* Ti2Br3ClI2 (Pm, monoclinic): rev-vdW-DF2 average bond length from Br to its 2 closest atoms 2.575 angstrom, average bond length from Cl to its 2 closest atoms 2.395 angstrom
* CsPbI2Br (Cmc2_1, orthorhombic): DFT (r2SCAN) average bond length from Br to its 2 closest atoms 3.084 angstrom
* Rb4I3BrF4 (Amm2): hybrid DFT (HSE06) average bond length from Br to its 2 closest atoms 2.741 angstrom
* Th2Pb2IBr11 (P1, triclinic): DFT (r2SCAN) average bond length from Br to its 2 closest atoms 2.947 angstrom
* Ti2BrCl3I2 (Pm): rev-vdW-DF2 average bond length from Br to its 2 closest atoms 2.589 angstrom, average bond length from Cl to its 2 closest atoms 2.405 angstrom